DFT results

Formula  Symmetry  Theory  Remark  Computed band gap [eV]
Sr5Sb2O2  Ima2  r2SCAN+rVV10  -  1.68
La5RuTe4  I4/m, tetragonal  DFT-HSE06  -  0.00
Tl2S3  Cmc21  DFT-HSE06  -  1.36
PrPS  Pnma, orthorhombic  r2SCAN+rVV10  4f levels left out  0.46
Y3InS6  Cmc21, orthorhombic  DFT-HSE06  -  3.02
Hg2CdTe2S  I-4m2, tetragonal  DFT-HSE06  -  0.48
Mg2GeSiP4  I-4  DFT-HSE06  -  2.10
Sn3Te4  Cmmm, orthorhombic  DFT-HSE06  -  0.00
Ti3SnO8  Cmmm, orthorhombic  DFT-HSE06  -  3.38
Zn2SiS4  I-42m  DFT-HSE06  -  3.99
α-Bi2O2(SeO3)  -  DD-r2SCANH with spin-orbit coupling  -  4.41
RbNaO  P4/nmm, tetragonal  DFT-r2SCAN  -  2.79